DFT results

* LaPdBi (P63/mmc): r²SCAN+rVV10 volume 26.3 Å³ per atom